crystal	symmetry	case	method	indium-115 quadrupole coupling constant eQV_zz/h [MHz]	EFG asymmetry parameter η	atomic spin population (Voronoi partitioning) [electrons]	p-orbital spin population in the atom's PAW sphere [electrons]
monoclinic indium gallium zinc oxide	P2/m, monoclinic	F at an interstitial site paired with Sn at the Ga position, Ga and Zn ordered in rows, charge +1, spin 1/2, about Cs symmetry, nucleus: In with 6 O at 2.16 to 2.26 Å, 5.15 Å from the atom with the most spin	hybrid DFT (HSE06)	209	0.49	-0.001	-0.001